DFT results

We ran DFT-r2SCAN on In2O3 (Ia-3) with Mo on 3.12% of the In sites (9.5×10²⁰ cm⁻³) (periodic array of neutral dopants, site beside 6 O, at the undoped r2SCAN lattice, site symmetry -3, no spin-orbit coupling) (remark: not checked against measurements; another form is close in energy, and other methods may prefer it; dopant states pin the Fermi level, so the carrier count is an estimate) and found that its mean position of the majority-spin Mo d resonance in the conduction band with respect to the valence band top is 2.19 eV, its bottom of the Mo d level in the majority-spin channel of the conduction band, relative to the valence band maximum is 2.06 eV, its maximum energy of the majority-spin Mo d-like conduction-band resonance above E_VBM is 2.27 eV, its occupation of the Mo d level in the conduction band in the majority-spin channel is 95 % and its share on Mo of the majority-spin Mo d level in the conduction band is 76 %.